A Si atom (bonded to 4 N at 1.72 Å; 2.3 Å from the defect's centre; 1.0 Å into the amorphous Si3N4 from the interface) at interstitial H (charge 0; spin moment 1 μB; 0.3 Å into the Si from the interface) in a stack of Si3N4 on Si(001) was studied in PBEsol ΔSCF on HSE06 geometries (remark: atoms' shifts narrowly missed their lab check; one small model of the interface; the H stays a proton, with its electrons on the stack's own atoms; the frozen core made Si's shifts 12% too large in test molecules), where its Si 2p initial-state shift referenced to the same atom without the defect equals 0.07 eV and its screening part of the defect-induced Si 2p core-level shift (same atom, with vs. without the defect) equals -0.04 eV.
A Si atom (bonded to 4 Si at 2.34 to 2.43 Å; 2.3 Å from the defect's centre; 2.0 Å into the Si from the interface) at a Si vacancy (charge -1; spin moment 1 μB; 3.4 Å into the Si from the interface) in a stack of pseudomorphic Si0.5Ge0.5/Si(001) was studied in PBEsol ΔSCF on HSE06 geometries (remark: atoms' shifts narrowly missed their lab check; one small model of the interface; atoms move off their sites; the frozen core made Si's shifts 12% too large in test molecules), where its Si 2p initial-state shift referenced to the same atom without the defect equals -0.24 eV and its screening part of the defect-induced Si 2p core-level shift (same atom, with vs. without the defect) equals -0.10 eV.
A Si atom (bonded to 1 H at 1.47 Å and 3 O at 1.63 to 1.65 Å; 1.6 Å from the defect's centre; 2.6 Å into the amorphous SiO2 from the interface) at an O dangling bond (backed by one Si) (charge 0; spin moment 1 μB; 4.2 Å into the amorphous SiO2 from the interface) in a stack of SiO2-on-silicon system with (111) substrate orientation was studied in PBEsol ΔSCF on HSE06 geometries (remark: atoms' shifts narrowly missed their lab check; one small model of the interface; atoms move off their sites; the defect has rebonded away from its first site; the frozen core made Si's shifts 12% too large in test molecules), where its Si 2p initial-state shift referenced to the same atom without the defect equals 0.48 eV and its screening part of the defect-induced Si 2p core-level shift (same atom, with vs. without the defect) equals 0.80 eV.